Simulation summary

With LAK on r²SCAN geometries, we obtain for an O vacancy holding two H (charge +1; as two H on metals; the missing O was bonded to 2 In, 1 Ga and 1 Zn; nearest metals Ga at 1.7 Å, Zn at 2.0 Å, In at 2.6 Å, In at 2.9 Å and Ga at 3.1 Å) in a-InGaZnO4 at a low density of 5.53 g/cm³ (remark: not checked against measurements; a learned potential made the glass; the structure isn't a minimum in HSE06; this form is never the stable one in HSE06) a standard deviation of the complete electron paramagnetic resonance line shape from hyperfine coupling to indium, gallium and hydrogen nuclei of 18.3 mT, an RMS field spread σ_B of the whole In, Ga and H EPR hyperfine pattern about its center of gravity (largest single-nucleus contribution excluded) of 8.5 mT and a spin PR (fraction of the ~170-atom supercell) of 0.021.